Calculated properties

1. Pd on Ru's site in amorphous Ru72B28, mean over sites: PBEsol on r²SCAN geometries (remark: not checked against measurements; a learned potential made the glass; sites were chosen for an easy hop of the host's atom) migration energy for exchange with a neighbouring Ru vacancy 0.59 eV
2. P on Ru's site in amorphous Ru37Ta37N26, mean over sites: RPBE on r²SCAN geometries (remark: not checked against measurements; a learned potential made the glass; only 2 sites gave a value; sites were chosen for an easy hop of the host's atom) migration energy for exchange with a neighbouring Ru vacancy 1.34 eV